{"formula": "Zr₃Ni₆Si₂", "sg": "Im-3m", "xc": "a learned potential, on a structure that the potential relaxed and DFT didn't", "equilibrium volume V0 from ML force field relaxation only (no DFT relaxation) [Å³/atom]": 13.57, "E_f (MLIP energy and geometry, not DFT-relaxed) [eV per atom]": -0.685, "ΔE_MLIP vs. competing phases (MLIP-relaxed, not DFT-relaxed) [meV per atom]": 28}
{"formula": "Ta₃Ga₂B₄", "sg": "Immm", "xc": "DFT-r2SCAN", "cell volume per atom [Å³/atom]": 11}
{"formula": "Li2Pb2TeSe2", "sg": "R-3m", "xc": "r²SCAN+rVV10", "incompressibility [GPa]": 44}
{"formula": "BaIr₂O₆", "sg": "P2₁/m", "xc": "DFT-r2SCAN", "cell volume per atom [Å³/atom]": 14}